- gaseous RhOF2, name: difluorooxorhodium: ωB97M-V//ωB97X-D3(BJ) (remark: spin-contaminated) negative-ion energy change on relaxing from the neutral's geometry -0.69 eV
- gaseous Mo(CO)(NH3), name: ammine(carbonyl)molybdenum: ωB97M-V//ωB97X-D3(BJ) (remark: spin-contaminated) negative-ion energy change on relaxing from the neutral's geometry -0.01 eV
- gaseous NHCl, name: chlorohydridonitrogen: ωB97M-V//ωB97X-D3(BJ) negative-ion energy change on relaxing from the neutral's geometry -0.17 eV
- gaseous NiBr(NH2), name: amidobromonickel: ωB97M-V//ωB97X-D3(BJ) negative-ion energy change on relaxing from the neutral's geometry -0.02 eV
- gaseous PtCl4, name: platinum tetrachloride: ωB97M-V//ωB97X-D3(BJ) negative-ion energy change on relaxing from the neutral's geometry -0.17 eV
- gaseous MoH2Cl2, name: dichlorodihydridomolybdenum: ωB97M-V//ωB97X-D3(BJ) negative-ion energy change on relaxing from the neutral's geometry -0.58 eV
- gaseous VI2, name: vanadium diiodide: ωB97M-V//ωB97X-D3(BJ) negative-ion energy change on relaxing from the neutral's geometry -0.17 eV
- gaseous Mo(MeCp)(CO)2, name: dicarbonyl(methylcyclopentadienyl)molybdenum: ωB97M-V//ωB97X-D3(BJ) negative-ion energy change on relaxing from the neutral's geometry -0.19 eV